crystal	symmetry	case	method	remark	formation energy [eV]
monoclinic Ge5Si2C9	No. 6	Ge_i^{×}, 32-atom cell, μi = μi(pure element)	DFT-LDA	doubtful: it includes the strain energy of another functional's geometry	2.5
tetragonal Pd5CoAs	No. 123	V_As^{×}, 28-atom cell, μi = μi(pure element)	SevenNet-0 (machine-learned potential)	-	1.8
Ta7NbN4	P3m1	neutral Nb vacancy, 48-atom cell, from the pure elements	PET-OMat-S (machine-learned potential)	-	2.1
tetragonal Sn3GaIn12	No. 123	V_In^{×} (site 3 of 5), 32-atom cell, μi = μi(pure element)	DFT (PBEsol)	doubtful	0.4
rhombohedral Ga2In5As2Sb5	No. 160	V_Sb^{×} (site 2 of 5), 42-atom cell, μi = μi(pure element)	MACE-MPA-0 (machine-learned potential)	-	1.8
monoclinic Pb4S2SeTe	No. 6	V_Te^{×}, 32-atom cell, μi = μi(pure element)	DFT-LDA	doubtful: it includes the strain energy of another functional's geometry	1.9
monoclinic Sn4Ag	No. 12	V_Sn^{×}, supercell size: 30 atoms, chemical potential limit: Sn-rich	HSE06 hybrid DFT	doubtful: it includes the strain energy of another functional's geometry	0.6
orthorhombic MoTa3	No. 71	V_Ta^{×} (site 1 of 2), supercell size: 36 atoms, chemical potential limit: Ta-rich	r2SCAN meta-GGA	doubtful	4.5
trigonal Pt2SnTiS8	No. 156	V_Pt^{×} (site 2 of 2), 36-atom cell, μi = μi(pure element)	r2SCAN meta-GGA	doubtful: it includes the strain energy of another functional's geometry	5.1
Ba2MgAg7	P-4m2	neutral Mg-on-Ag antisite (site 4 of 5), 30-atom cell, from the pure elements	DFT (PBEsol)	-	-0.1
tetragonal Pt14NbTa	No. 123	V_Pt^{×} (site 1 of 5), 32-atom cell, μi = μi(pure element)	SevenNet-l3i5 (machine-learned potential)	-	0.5
In3AlN4	Pm	neutral Al vacancy (site 1 of 2), 32-atom cell, from the pure elements	DFT (PBEsol)	-	9.0
TiTaAl4	Cmcm	neutral N interstitial, 36-atom cell, from the pure elements	r2SCAN+SOC	-	-0.7
tetragonal Sc5YN6	No. 123	V_N^{×} (site 3 of 4), 48-atom cell, μi = μi(pure element)	MACE-MPA-0 (machine-learned potential)	-	3.2
cubic PdPtHfMg	No. 216	Pt_Hf^{×}, 32-atom cell, μi = μi(pure element)	DFT (PBEsol)	-	1.3
hexagonal AlZnCu6	No. 187	Zn_Cu^{×} (site 2 of 2), 24-atom cell, μi = μi(pure element)	PET-OMAD-S (machine-learned potential)	-	-0.1
tetragonal NiCo2Ti	No. 123	V_Co^{×}, 32-atom cell, μi = μi(pure element)	DFT (PBEsol)	-	2.0
tetragonal AlRu4Sc2Mg	No. 123	Sc_Mg^{×}, 32-atom cell, μi = μi(pure element)	optB88-vdW	doubtful: it includes the strain energy of another functional's geometry	-1.5
triclinic Zn2La13	No. 2	V_Zn^{×}, supercell size: 30 atoms, chemical potential limit: La-rich	HSE06 hybrid DFT	doubtful: it includes the strain energy of another functional's geometry	0.6
cubic AlMo2W	No. 225	V_Al^{×}, 32-atom cell, μi = μi(pure element)	DFT (PBEsol)	-	3.2
orthorhombic RhIrSr6	No. 38	C_i^{×}, 24-atom cell, μi = μi(pure element)	HSE06 hybrid DFT	doubtful: it includes the strain energy of another functional's geometry	1.0
cubic Fe4TaSc	No. 216	Ta_Sc^{×}, 24-atom cell, μi = μi(pure element)	DFT (PBEsol)	-	0.1
monoclinic CaSr2BaSe4	No. 10	V_Se^{×} (next to 2 Ba, 1 Ca and 3 Sr), 32-atom cell, μi = μi(pure element)	GAM	doubtful: it includes the strain energy of another functional's geometry	3.8
rhombohedral Ga2RuCa	No. 166	V_Ru^{×}, 32-atom cell, μi = μi(pure element)	DFT (PBEsol)	-	0.7